Calculations on the product complex of the gas-phase protolysis Ni(CH2CHCH2)Cp + HCOOH → Ni(HCOO)Cp + CH3CHCH2 (singlet spin state) with ωB97M-V//ωB97X-D3(BJ) (remark: not checked against measurements) yield a H(298 K) − ΣH(free reactants, 298 K) of -57.8 kJ/mol.
Calculations on polar o-HfO$_2$ with 3.12% of the cations replaced by Co and 1.56% of the O sites left vacant as compensation (fully relaxed, one Hf$_{31}$CoO$_{63}$ special quasirandom structure (SQS), single-domain, x_1 along the long axis and x_3 along P, with P referenced to fluorite) with r2SCAN+rVV10 yield a clamped-ion term e33^(0) of 0.59 C m⁻², an e33 (internal-strain contribution) of -1.87 C m⁻² and a clamped-ion elastic stiffness C33 of 447 GPa.
Calculations on a free-standing (111) slab of polar orthorhombic (Pca21) ZrO$_2$ with 5 cation layers (clean slab at -1.5% equibiaxial strain, polar axis along [001]) with one-shot HSE06 on r2SCAN+rVV10 orbitals and geometries (remark: not checked against measurements; the k-mesh can miss a band edge) yield an ionization energy (IE) of the surface toward which the polarization points of 6.11 eV, an ionization potential of the negatively polarized surface of 8.07 eV, an EA (positive polar face) of 2.11 eV, a P− surface electron affinity of 4.07 eV and a calculated energy gap (counting any surface states) of 4.0 eV.
With r2SCAN+rVV10, we obtain for the reaction ethanedithiol → C2H5S2* + H* (by S-H scission, opening one of the surface's Si-O bonds; ethanedithiol = 1,2-ethanedithiol) on OH-terminated amorphous SiO$_2$ (4.1 OH nm⁻²) (supercell area of 1.45 nm²) (remark: one patch of a glass that a learned potential made; the slab has a lower form) a d(H–O) of the new bond in the product of 0.97 Å and a d(S–Si) of the new bond in the product of 2.11 Å.
Calculations on gaseous ZrCpCl2 (name: dichloro(cyclopentadienyl)zirconium) with ωB97M-V without VV10//ωB97X-D3(BJ) yield a dipole moment μ of 3.55 D.
With LDA, we obtain for HfO$_2$ (polar orthorhombic, No. 29) doped with Gd on 3.12% of cation sites and F on 1.56% of anion sites (fully relaxed, one Hf$_{31}$GdO$_{63}$F special quasirandom structure (SQS), single-domain, x_1 along the long axis and x_3 along P, with P referenced to fluorite) (remark: not checked against measurements) an elastic stiffness constant C$_{11}$ of 421 GPa, an elastic stiffness constant C$_{22}$ of 412 GPa, an elastic stiffness constant C$_{33}$ of 396 GPa, an elastic stiffness constant C$_{23}$ of 140 GPa, an elastic stiffness constant C$_{13}$ of 134 GPa and an elastic stiffness constant C$_{12}$ of 171 GPa.
Calculations on H_i defect in amorphous In-Ga-Zn oxide, cation ratio In:Ga:Zn = 4:1:1 (9-site average, local environment 1 In + 1 Zn) with HSE06 (remark: a learned potential made the glass; not checked against measurements; in r2SCAN it would probably ionise first at some sites) yield an easiest single-hop barrier for hydrogen migration among the metal cations, charge state -1 of 0.73 eV.
With r2SCAN+rVV10 on rescaled rev-vdW-DF2 geometries, we obtain for inward diffusion of N at the Rh(111) surface (1.8 N atoms/nm², from its most stable site on the surface to that up to 2.15 Å deep) (remark: the slab may have a lower magnetic state) an E$_a$ (overall, without ZPE) of 1.49 eV.